Computed values

Task: estimate the MACE-MPA-0 (machine-learned potential) result for NbV7Ru4 (space group Cm).
Answer: ΔEf -0.3 eV per atom

Task: estimate the DFT (r2SCAN) result for CoRuAu2 (space group I-4m2).
Answer: ΔEf 0.3 eV per atom

Q: What does DFT (r2SCAN) give for GaAlSTeSe (space group P1)?
A: The ΔEf is -0.8 eV per atom.

Q: What does BEEF-vdW give for CdAlGaSe3Te (space group P1)?
A: The ΔEf is -0.6 eV per atom.